Within DFT-r2SCAN, a neutral In_{Au} center (next to 5 In and 3 Sb) in Bi3In4Au4Sb in Cm (36-atom host supercell, chemical potentials taken from the elemental phases) (remark: doubtful: it includes the strain energy of another functional's geometry) is found to have a defect formation energy of 0.92 eV.